Computed values

Within HSE06 hybrid DFT, the (001) surface of Ti2As (space group Pnma) (12.2 Å film) is found to have a theoretical band gap of 0.00 eV.
Mg5STe2Se2 (space group Cm) was studied in SCAN, where its theoretical band gap equals 2.58 eV.